Computed values

ordered HfSe₁.₅S₀.₅ (P-3m1), electron transport / HSE06 + SOC / largest ratio of power factor to scattering time at 300 K with a thermopower of at least 100 μV/K in magnitude: 11 ×10¹⁰ W/(m K² s)
Sr₂ZnO₃ (Pnma), 600 K / r2SCAN / phononic part of the thermal conductivity: 2.2 W/mK / monoisotopic lattice thermal conductivity: 2.2 W/mK / phonon thermal conductivity κph in grains of size 100 nm: 1.9 W/mK / phonon thermal diffusivity: 0.80 mm²/s / heat capacity at constant volume (Cv): 2.73 MJ/(m³ K) / heat-capacity-weighted anharmonic linewidth (% of frequency): 5.6